{"formula": "TlHgPuBr6", "sg": "P-31c", "xc": "r2SCAN+U", "volume per atom [Å3/atom]": 37.4}
{"formula": "AgGaCr4Se8", "sg": "F-43m", "xc": "r2SCAN + SOC", "net spin magnetization [T]": 0.46}
{"formula": "karrooite (MgTi2O5)", "sg": "Cmcm", "xc": "r2SCAN", "elastic stiffness constant C44 [GPa]": 82.4, "elastic stiffness constant C55 [GPa]": 90.5, "elastic stiffness constant C66 [GPa]": 55.3}
{"formula": "C8H24Br2N4", "sg": "P21/c", "xc": "r2SCAN+rVV10", "E_form [eV atom⁻¹]": -0.27}